DFT-r2SCAN predicts that B2Mg2NiRh5 in P4/mbm has a mean Bader basin volume (Mg) of 5.2 Å³, a mean Bader basin volume (Ni) of 11.1 Å³, a mean Bader basin volume (Rh) of 17.7 Å³ and a mean Bader basin volume (B) of 7.2 Å³.
DFT-r2SCAN predicts that CuLaRhSn2 in P4/nmm has a colour CIELAB (L*) of 79, a colour CIELAB (a*) of -1, a colour CIELAB (b*) of 5 and a colour CIELAB (C*) of 5.
r2SCAN+rVV10 gives As3Ga2K2 in P21/c an energy above hull of 0.0 meV/atom, a cohesive energy of 3.04 eV/atom and a density of 4.10 g/cm³.
DFT-r2SCAN predicts that Cr3MnRh4 in I4/mmm has a bulk modulus of 183 GPa.
DFT-r2SCAN gives BaCaO6Os in P312 a nearest neighbours (Os–O) of 1.85 Å, a nearest neighbours (Ca–O) of 2.29 Å and a nearest neighbours (Ba–O) of 2.69 Å.
DFT-r2SCAN gives CuGa4IrSr2 in Amm2 a mean Bader charge (Sr) of 1.35 e, a mean Bader charge (Ir) of -1.51 e, a mean Bader charge (Cu) of -0.67 e and a mean Bader charge (Ga) of -0.13 e.
DFT-r2SCAN gives Au2GeInLa in P4/nmm a volume of 22 Å³/atom.
DFT-r2SCAN gives AgGa3Ge2La3 in P-62m a plasma frequency of 2.75 eV, a rms Fermi velocity of 3.74 ×10⁵ m/s, a resistivity times mean free path of 26.4 ×10⁻¹⁶ Ω m², a lowest plasma frequency of 2.53 eV, a highest plasma frequency of 2.86 eV and a resistivity times mean free path along best axis of 25.0 ×10⁻¹⁶ Ω m².
r2SCAN shifted to the HSE06 gap gives BaLiS3Y in Cmcm a refractive index at 589 nm (along a) of 2.38, a refractive index at 589 nm (along b) of 2.32 and a refractive index at 589 nm (along c) of 2.33.
DFT-r2SCAN gives IrNi5Sc6 in Cmmm an interband ε2 (3 eV) of 10 and an interband ε2 (5 eV) of 10.
r2SCAN+U gives Ag2AuCl8Np in P-1 a nearest neighbours (Au–Cl) of 2.38 Å, a nearest neighbours (Ag–Cl) of 2.55 Å and a nearest neighbours (Np–Cl) of 2.59 Å.
r2SCAN+rVV10 predicts that Cl6H8N2Pu in Fm-3m has a mean Bader basin volume (N) of 15.9 Å³, a mean Bader basin volume (H) of 3.1 Å³, a mean Bader basin volume (Pu) of 17.6 Å³ and a mean Bader basin volume (Cl) of 31.1 Å³.
DFT-r2SCAN gives CrVW6 in Cmmm an electrons per atom (filled shells, V 3d) of 3.9, a band centre from the Fermi level (filled shells, V 3d) of -1.95 eV, an electrons per atom (filled shells, W 5d) of 4.9, a band centre from the Fermi level (filled shells, W 5d) of -3.00 eV, an electrons per atom (filled shells, Cr 3d) of 5.1 and a band centre from the Fermi level (filled shells, Cr 3d) of -2.11 eV.
DFT-r2SCAN predicts that Ag5BrCl5 in C2/m has a mean Bader basin volume (Ag) of 18.7 Å³, a mean Bader basin volume (Br) of 26.1 Å³ and a mean Bader basin volume (Cl) of 25.9 Å³.
DFT-HSE06 predicts that Cl6Cu4FV in Cm has a calculated band gap of 1.1 eV.
DFT-r2SCAN gives O12Pu3Rb2Zr in Cm an electron effective mass of 6.20 m_e.